Computed values

[LAK on r2SCAN geometries] amorphous In-Ga-Zn oxide (In:Ga:Zn = 2:1:2), O atom (bonded to 2 Ga and 2 Zn; 2.71 Å from the defect) at interstitial H (charge -1; as H on metal; nearest metals Zn at 1.7 Å, Ga at 2.0 Å, Zn at 2.0 Å, Ga at 3.1 Å and Zn at 3.2 Å) (remark: such values missed their lab check; a learned potential made the glass; usually not the lowest form at this charge): ¹⁷O C_Q = 2.53 MHz
[PBE0-D3(BJ)//ωB97X-D3(BJ)] gas-phase dissociative ionization e⁻ + YCl2(NHtBu) → YCl2 + NHtBu⁺ (rearranged) + 2 e⁻ (remark: not checked against measurements): thermodynamic energy threshold E_thr at 0 K = 8.93 eV
[HSE06 on r2SCAN geometries] amorphous phase of In-Ga-Zn-O with 1:3:2 cation stoichiometry, O atom (bonded to 2 Ga and 1 Zn; 3.36 Å from the defect) at interstitial H (charge +1; as a hydroxyl; nearest metals Ga at 2.3 Å, Zn at 2.4 Å, Zn at 2.5 Å, Zn at 2.7 Å and Ga at 2.9 Å) (remark: such values missed their lab check; a learned potential made the glass; includes a lasting rearrangement of the glass): ¹⁷O C_Q = 4.33 MHz
[r2SCAN+rVV10] pristine Ta(110), F atom (bonded to 3 Ta of the surface; one of 3 alike) of reacted ClF3 (split into Cl (on Ta) and 3 × F (on Ta)), surface concentration Γ = 0.81 nm⁻² (remark: other products may be lower): shortest F–Ta bond length to the surface = 2.20 Å, longest F–Ta(surf) bond length = 2.24 Å, Δz above the uppermost heavy atom of the adsorbate-free surface = 1.4 Å
[LAK on r2SCAN geometries] amorphous In-Ga oxide (In:Ga = 1:1), O atom (bonded to 3 In at 2.15 Å), defect-free, quenched sample 6 (remark: such values missed their lab check; a learned potential made the glass): ¹⁷O C_Q = 2.36 MHz
[r2SCAN+rVV10] a free-standing (001) film of 6 cation layers cut from polar orthorhombic (Pca21) Hf0.5Zr0.5O2, polar axis c, Hf and Zr in alternate planes, 1×2 cell, with 2 × (OH⁻ added on the positive face and H⁺ added on the negative face), doped with 2 Ga for Hf and 1 O vacancy per 53 Å² cell, dopants in the middle layers (remark: not checked against measurements; the doped film is only metastable; includes a lasting rearrangement of the host): dopant-induced mean bond-vector change of cation layer 1 (layers counted from the polarization's positive face) = 0.02 Å, dopant-induced mean bond-vector change of cation layer 2 (layers counted from the polarization's positive face) = 0.04 Å, dopant-induced mean bond-vector change of cation layer 3 (layers counted from the polarization's positive face) = 0.09 Å, dopant-induced mean bond-vector change of cation layer 4 (layers counted from the polarization's positive face) = 0.45 Å, dopant-induced mean bond-vector change of cation layer 5 (layers counted from the polarization's positive face) = 0.57 Å, dopant-induced mean bond-vector change of cation layer 6 (layers counted from the polarization's positive face) = 0.52 Å
[r2SCAN ΔSCF] hexagonal La₂O₃ (space group No. 164), Sr(La)-F(O) complex, charge 0, on the O site with 6 La at 2.73 Å, atom: F with 5 La at 2.78 to 2.83 Å, 1 Sr at 2.80 Å and 6 O at 3.06 to 3.15 Å, part of the defect (remark: such values missed their lab check, which had only other elements): F 1s core-level binding energy shift relative to substitutional F on the O site in charge state +1 = -0.16 eV, initial-state term of ΔEB(F 1s) (reference: F on the O site, defect charge +1) = -0.20 eV, F 1s XPS shift due to final-state effects (referenced to fluorine substituting for oxygen in the +1 charge state) = 0.04 eV
[r2SCAN+rVV10] AlN(10-10), with one OH on each top Al and one H on each top N, band of the symmetric Hf-N stretch of N bonded to two C and Hf (mixed with the rock of CH3 bonded to N; symmetric N-C stretch of CH3 bonded to N; one mode per cell) at the reacting site after the step O-H* + Hf(NMe2)4 → O-Hf(NMe2)3* + HNMe2, 0.9 nm² cell (remark: noisy force constants; the product may have lower forms): axial component of the bond's Cartesian interatomic force constant = 15.9 eV/Å², share of the assigned vibration in the band = 41 %
[r2SCAN] Ta-site Be in amorphous TaB₂, site-averaged (remark: not checked against measurements; a learned potential made the glass; some hops end in hardly any well; only 2 sites gave a value; sites were chosen for an easy hop of the host's atom): vacancy-mediated migration barrier into an adjacent Ta vacancy = 0.57 eV
[RPBE on r2SCAN geometries] Ti2AlN (space group P63/mmc), Na migration by the interstitial mechanism (remark: not checked against measurements): activation energy for migration within the (001) plane = 0.24 eV, upper limit on the migration energy for diffusion in all three dimensions = 6.29 eV, dissolution energy of Na at the rate-limiting saddle point (reference: bulk sodium) = 5.07 eV
[r2SCAN with HSE06 band edges] monoclinic GaAl₇N₈ (space group No. 8), point defect Pd(Al), ordered alloy, Wyckoff position 2a, coordinated by 4 N at an average distance of 1.90 Å (remark: less sure for a partly filled d or f shell; the host's gap may be too narrow): trap level Et − Ev (-1/-2) = 3.66 eV, trap depth Ec − Et (-1/-2) = 1.57 eV
[harmonic transition-state theory on r2SCAN+rVV10//rev-vdW-DF2] acac* + HCOOH* → Hacac* + HCOO* on Rh(100), Hacac: acetylacetone (enol), acac: acetylacetonate (remark: the same calculation in rev-vdW-DF2 missed its lab check on barriers; a lower minimum lies just before the saddle): common logarithm of the rate constant of the forward reaction in s⁻¹ per site, at 200 °C and unit coverages = 13.0, common logarithm of the rate constant of the forward reaction in s⁻¹ per site, at 300 °C and unit coverages = 13.1, common logarithm of the rate constant of the forward reaction in s⁻¹ per site, at 400 °C and unit coverages = 13.1
[HSE06 (relaxed in HSE06)] self-trapped holes (a peroxide at charge +2) in amorphous Ga-Zn oxide (Ga:Zn = 1:2), Fermi level set to the conduction-band minimum, against the perfect film (remark: a learned potential made the glass; not checked against measurements, and a related check on crystals missed): std. dev. across sites of the q = +2 formation energy at the top of the valence band = 0.54 eV, std. dev. across sites of the q = +1 formation energy at the top of the valence band = 0.14 eV
[r2SCAN + T-matrix and Boltzmann transport] monoclinic HfO2 (space group P21/c), N on O's site, threefold O site, charge +4, 1 unpaired electron, N relaxed off the site, like an interstitial beside a vacancy, no free-carrier scattering, 1e20 defects/cm³ (remark: this method missed its lab check on dopants that give free carriers; the defect's scattering is probably a little low; leaves out scattering by the defect's spin or reorientation; the host's anharmonic force constants fit less well than usual): mean phonon-defect scattering rate at 1.5 THz (force-constant perturbation only) = 10 ns⁻¹, mean phonon-defect scattering rate at 2 THz (force-constant perturbation only) = 34 ns⁻¹, mean phonon-defect scattering rate at 3 THz (force-constant perturbation only) = 98 ns⁻¹, mean phonon-defect scattering rate at 4 THz (force-constant perturbation only) = 130 ns⁻¹, mean phonon-defect scattering rate at 6 THz (force-constant perturbation only) = 170 ns⁻¹, mean phonon-defect scattering rate at 8 THz (force-constant perturbation only) = 180 ns⁻¹
[HSE06] an O vacancy in amorphous In-Ga-Zn oxide (In:Ga:Zn = 4:1:1), 174-atom sample no. 3 (remark: a learned potential made the glass; not checked against measurements): long-range migration barrier from the lowest-energy site, charge state +2 = 1.14 eV
[r2SCAN] GaN:Hf (P6₃mc) with [Hf] = 6.1×10²⁰ cm⁻³ (1.39% of Ga sites), periodic neutral impurities, r2SCAN lattice of the undoped host (remark: not checked against measurements): average linear lattice strain if the cell were allowed to relax = 0.241 %, lattice strain parallel to c on releasing the cell constraint = 0.233 %, relative change in lattice parameter perpendicular to c at zero stress = 0.245 %, ratio of linear lattice strain to dopant concentration, ε/N = 3.96 Å^3, computed strain-only band gap change ΔEg on doping = -0.048 eV
[optB88-vdW//rev-vdW-DF2] Al(CH3CH(CH2)CH3)3 adsorbed on Al/Cu-terminated θ-CuAl2(101) (remark: the same calculation in rev-vdW-DF2 missed its lab check; some starts fell apart, so it may be short-lived): energy of adsorption (negative = exothermic) = -1.31 eV, formation energy, ΔE_form, using solid Al, CH₄ gas and H₂ gas as references = 6.27 eV
[rev-vdW-DF2] the reaction Ru(chd)(CO)3* → Ru(CO)3* + chd* on Ru(10-15) precovered with 5.9 NH per nm², 1.69 nm² cell, chd: 1,3-cyclohexadiene (remark: this method missed its lab check on clean surfaces' barriers; the layer rearranges into a higher form than its reference, and a lower one may exist; the search may have missed a lower arrangement of the layer; DFT didn't follow the whole path): apparent activation barrier, referenced to the gas-phase reactant = -1.32 eV
[r2SCAN-D4//ωB97X-D3(BJ)] intermediate of the gas-phase ligand exchange Sc(N(CH3)2)3 + AlCl3 → Sc(N(CH3)2)2Cl + Al(N(CH3)2)Cl2, spin singlet, original and newly formed bonds coexisting (remark: not checked against measurements): relative enthalpy at 298 K (vs. separated reactants) = -268.5 kJ mol⁻¹
[rev-vdW-DF2] α-cristobalite SiO2(101) with 4.9 single silanols per nm², band of the C-C stretch of CH bonded to two C and Zr (the lower in wavenumber of 2 such; one mode per cell) at the reacting site after the step O-SiMe3* + ZrCp(NMe2)3 → O-Zr(C5H5)(NMe2)2* + SiMe3(NMe2) (earlier: SiMe3(NMe2) binds at O-H and loses NMe2 as HNMe2), 1.6 nm² cell (remark: the product may have lower forms): average bond length for the stretching mode = 1.421 Å
[LAK on r2SCAN geometries] indium gallium oxide (amorphous, 2 In per 1 Ga), In atom (bonded to 6 O at 2.10 to 2.31 Å), undefected host, quenched structure no. 8 (remark: such values missed their lab check, which had only other elements; a learned potential made the glass): ¹¹⁵In C_Q = -155 MHz
[RPBE] cubic VN (space group No. 225), sheared along [1-10] on (110), cell otherwise free to relax (remark: in r2SCAN the structure is unstable, or nearly so, even before it's strained): shear stress (true) at 1.4% applied shear strain = 2.86 GPa, shear stress (true) at 3.5% applied shear strain = 7.13 GPa, shear stress (true) at 7% applied shear strain = 13.5 GPa, shear stress (true) at 10.5% applied shear strain = 18.6 GPa, shear stress (true) at 14% applied shear strain = 21.9 GPa, shear stress (true) at 17.5% applied shear strain = 23.6 GPa
[r2SCAN+rVV10] Sb in place of Si at the coincident-lattice interface between the Si-terminated (111) face of CoSi₂ and a graphene bilayer, 1 solute per 1.10 nm², 3:7 surface-cell coincidence, twist 10.9°, graphene strain 0.1% and 0.1% (remark: the same calculation in r2SCAN missed its lab check; an idealized interface, with no sites tried inside the graphene): Rice–Wang ΔW_sep per solute atom (solute on the graphene fracture surface, < 0 if embrittling) = 4.59 eV, ΔW_sep per area, solute on the graphene fracture surface = 0.67 J m-2
[ωB97M-V/SMD//B3LYP-D4] aqueous-phase reaction Si(OH)₃-Si(SiH₃)₂GeH₃ + H2O (Si–Si cleavage, SiGe cluster model), extra explicit H2O: 3, medium: pure water, mechanism: associative (remark: this method missed its lab check): relative Gibbs energy of the pre-reactive complex (25 °C, separated reactants as zero) = 6.0 kJ mol⁻¹, first transition-state free energy referenced to the reactants at infinite separation (silicon–oxygen bond formation, 25 °C) = 53.9 kJ mol⁻¹, free-energy difference at 25 °C (first intermediate, an adduct, minus separated reactants) = 49.2 kJ mol⁻¹, G(TS2) − G(separated reactants) for the Si–Si bond-breaking step at 25 °C = 69.8 kJ mol⁻¹, ΔG(IM2) relative to isolated reactants (bond cleaved, new group on central atom, T = 25 °C) = 51.2 kJ mol⁻¹, ΔG‡ for H transfer via TS3 measured from the separated reactants at 25 °C = 70.3 kJ mol⁻¹
[r2SCAN] O diffusion along the coincidence interface of Cu(111) with O-terminated α-quartz SiO2(0001), 4:1 heterointerface supercell, azimuthal angle 0°, misfit strain of 2.8% and 2.8% accommodated in SiO₂ (remark: this method missed its lab check; an idealized interface): segregation energy relative to the most stable site in bulk Cu (negative = favourable) = -1.20 eV
[DD-PBE0 on HSE06 geometries] c-BN, point defect N(B), charge +1, spin 1/2, about C3v symmetry, nucleus: B with 4 N at 1.55 to 1.57 Å, 3.79 Å from the atom with the most spin, mean of 3 alike: isotropic ¹¹B hyperfine coupling constant = 3.50 MHz, dipolar hyperfine coupling T of ¹¹B (A∥ = a_iso + 2T) = 0.71 MHz, e²qQ/h for ¹¹B = 0.10 MHz, atomic spin population (Voronoi partitioning) = 0.004 electrons
[r2SCAN+rVV10] hydroxylated β-Ga2O3(010), with 5.8 terminal OH and 5.8 bridging OH per nm², reaction O-H* + O-ZnEt* → (O)2Zn* + C2H6 (later ligand exchange; following O-H* + ZnEt2 → O-ZnEt* + C2H6; the grafted Zn is bonded to one O and two OH of the surface), 1.37 nm² cell: zero-point energy difference between transition state and initial state = -0.12 eV, ΔZPE of reaction (to separated products) = -0.02 eV
[rev-vdW-DF2] inward diffusion of O at the Ru/Si-terminated CsCl-type RuSi(110) surface, the most weakly bound atom of an adsorbed layer of 9.6 O atoms/nm² (7 per cell), with the others left on the surface, from its most stable site up to 2.15 Å deep to that 2.15 to 4.3 Å deep (remark: not checked against measurements; the layer reconstructs the surface, and other reconstructions may be lower; a whole plane shifted sideways, so it may depend on the slab's size; metastable, as a structure with another adatom moved lies lower; the saddle leads to a state with another adatom moved; not the effective barrier, as the route passes a lower minimum that would trap the atom): saddle-point energy relative to the initial site, ZPE not included = 2.61 eV
[PBEsol on r2SCAN geometries] cubic Mo₃Si (space group No. 223), point defect In(Mo) (remark: not checked against measurements): dissolution energy of In with elemental bulk In and Mo as reference states = 3.27 eV
[PBEsol on HSE06 geometries] bixbyite In2O3 (space group Ia-3), F on O's site next to Zn on In's site, charge +1, spin 1/2, on the In site with 6 O at a mean 2.19 Å, about C1 symmetry, nucleus: In with 6 O at 2.12 to 2.38 Å, 2.38 Å from the atom with the most spin: CQ(¹¹⁵In) = -110 MHz, atomic spin population (Voronoi partitioning) = -0.001 electrons
[r2SCAN with HSE06 band edges] ceria (CeO2) (space group Fm-3m), interstitial Pt, in the growth that favours it most, with chemical potentials relative to the elements of 0 eV for Pt (remark: a lower state may be missing; an unsure finite-size correction; not checked against measurements): defect formation energy of the +6 charge state for EF at the valence band edge = -4.54 eV, defect formation energy of the +5 charge state for EF at the valence band edge = -4.08 eV, defect formation energy of the +4 charge state for EF at the valence band edge = -3.69 eV
[r2SCAN] As-vacancy defect close to the HfO₂-on-InAs(001) interface (InAs termination: In), depth 1.9 Å into InAs from interface 1 (top cation-terminated InAs(001)/HfO₂ interface), bonded to 4 In (remark: one site in one model; one charge is only metastable; includes a wider rearrangement of the stack; not converged with the cell's size; the same calculation in HSE06 missed its lab check): E(+1/-1) − EV, with EV of InAs = 0.44 eV, E(0/-1) − EV, with EV of InAs = 0.34 eV, E(-1/-2) − EV, with EV of InAs = 0.95 eV, E(-1/-3) − EV, with EV of InAs = 0.83 eV, E(-2/-3) − EV, with EV of InAs = 0.71 eV, E(-3/-4) − EV, with EV of InAs = 1.59 eV